First-principles data

* Sc10Ga3Bi3 (#189): r2SCAN+SOC average DOS within approximately ±0.4 eV of the Fermi level 0.694 states/eV per atom
* SrCa3Cu4 (P3m1), Ta substituting for Ca (site 3 of 3), 1 in 12: MS0 average DOS within approximately ±0.4 eV of the Fermi level 0.657 states/eV per atom
* Sn2GeTe4 (#2), bismuth on the tin site (Bi(Sn)), 1 in 10: hybrid DFT (HSE06) average DOS within approximately ±0.4 eV of the Fermi level 0.306 states/eV per atom
* AuAgBiSe3 (#11): hybrid DFT (HSE06) average DOS within approximately ±0.4 eV of the Fermi level 0.361 states/eV per atom
* ordered Sn0.25Ge0.75 (#160), neutral antisite germanium on the tin sublattice (Ge(Sn)) (site 1 of 2), 32-atom cell: DFT (r2SCAN) average DOS within approximately ±0.4 eV of the Fermi level 0.057 states/eV per atom
* L12 Fe3Pt (#221), ruthenium on the platinum site (Ru(Pt)), 1 in 8: WC average DOS within approximately ±0.4 eV of the Fermi level 1.294 states/eV per atom, spin polarization around the Fermi energy -35.27 %, largest single-site spin moment (m_max) 2.626 Bohr magnetons
* SnZrS2Se2 (#2): vdW-DF-C09 average DOS within approximately ±0.4 eV of the Fermi level 0.219 states/eV per atom
* AgZnIn (#156), magnesium on the indium site (Mg(In)), 1 in 9: hybrid DFT (HSE06) (remark: doubtful) average DOS within approximately ±0.4 eV of the Fermi level 0.259 states/eV per atom
* Ti2InN (P63/mmc), Hf substituting for In, 25% Hf: DFT-PBEsol average DOS within approximately ±0.4 eV of the Fermi level 0.640 states/eV per atom
* Sr4SbTe3 (Pm-3m), neutral Te vacancy, 32-atom cell: OFR2 average DOS within approximately ±0.4 eV of the Fermi level 0.449 states/eV per atom
* Ti4BN2 (#63): r2SCAN+SOC average DOS within approximately ±0.4 eV of the Fermi level 0.437 states/eV per atom
* Pd2Al (Pnma), Pt substituting for Pd (site 2 of 2), 1 in 16: DFT (r2SCAN) average DOS within approximately ±0.4 eV of the Fermi level 0.345 states/eV per atom
* YPd4Al3 (#166), germanium on the aluminum site (Ge(Al)) (7-fold site), 1 in 12: r2SCAN+SOC average DOS within approximately ±0.4 eV of the Fermi level 0.387 states/eV per atom
* CoNi7 (#225): DFT-PBEsol average DOS within approximately ±0.4 eV of the Fermi level 1.412 states/eV per atom, spin polarization around the Fermi energy -70.16 %, largest single-site spin moment (m_max) 1.742 Bohr magnetons
* ScZr4In (#12), hafnium on the scandium site (Hf(Sc)), 1 in 6: r2SCAN+D3(BJ) average DOS within approximately ±0.4 eV of the Fermi level 1.077 states/eV per atom
* Ta (#229), substitutional magnesium impurity (Mg(Ta)), 1 in 32: DFT (r2SCAN) average DOS within approximately ±0.4 eV of the Fermi level 1.205 states/eV per atom
* ZrNi2Si2 (#139), rhenium on the nickel site (Re(Ni)), 1 in 10: DFT (LDA) average DOS within approximately ±0.4 eV of the Fermi level 0.551 states/eV per atom
* Th3P4-type La3Se4, zirconium on the lanthanum site (Zr(La)), 1 in 12: N12 average DOS within approximately ±0.4 eV of the Fermi level 0.951 states/eV per atom
* Ag3Br2Cl2 (P-1): DFT (r2SCAN) average DOS within approximately ±0.4 eV of the Fermi level 0.389 states/eV per atom
* ScHf2NbCo8 (R3m), Rh substituting for Co (site 2 of 4), 1 in 24: hybrid DFT (HSE06) average DOS within approximately ±0.4 eV of the Fermi level 0.795 states/eV per atom
* Hf3Ta2S5Se5 (#156), arsenic on the sulfur site (As(S)) (site 1 of 5), 1 in 15: optB88-vdW average DOS within approximately ±0.4 eV of the Fermi level 0.314 states/eV per atom
* TaW2 (#139), molybdenum on the tungsten site (Mo(W)), 1 in 18: r2SCAN+SOC average DOS within approximately ±0.4 eV of the Fermi level 0.432 states/eV per atom
* TaNbPd6 (P-6m2): vdW-DF3-opt2 average DOS within approximately ±0.4 eV of the Fermi level 0.520 states/eV per atom, energy of mixing ΔE_mix (reference states: NbPd3 and TaPd3, both in space group P63/mmc) -0.781 meV atom⁻¹
* Hf3Zr4TiN8 (#166), sulfur on the nitrogen site (S(N)) (next to 3 Hf and 3 Zr), 1 in 16: DFT (r2SCAN) average DOS within approximately ±0.4 eV of the Fermi level 0.342 states/eV per atom